Simulation summary

At the RPBE at r²SCAN's lattice level, selenium at a substitutional site neighboring the nitrogen interstitial in elemental silicon-I (charge +1, Cs symmetry, local vibrational mode: the highest of 3) shows a harmonic frequency calculated in the 64-atom host supercell with one k-point of 1011 cm⁻¹. According to r²SCAN+rVV10, the band of the O-H stretch of hydrogen-bonded OH bonded to Si (the lower in wavenumber of 2 such; one mode per cell) at the reacting site after the step O-H* + Hf(OMe)4 → O-Hf(OMe)3* + MeOH on low-cristobalite SiO2(101) (single-silanol coverage: 4.9 nm⁻²) (in-plane cell area of 1.6 nm²) (remark: such values missed their lab check in r2SCAN+rVV10; the product may have lower forms) has a wave number (harmonic) of 3293 cm⁻¹ and a harmonic frequency with H replaced by D of 2405 cm⁻¹.